DFT results

PBEsol predicts that the (001) surface of Zr2N2O (C2/m) (13.4 Å film) has a work function Φ of 2.57 eV.
r²SCAN gives AuCu4Co3Ru (Imm2) a near-Fermi-level density of states (DOS, window half-width ≈ 0.4 eV) of 0.629 states/eV per atom, a spin polarisation near the Fermi level of -49.94 % and a maximum local spin moment of 2.043 Bohr magnetons.